DFT results

PBE+D4 predicts that Al2PSb (#115) has a formation energy of -0.3 eV/atom.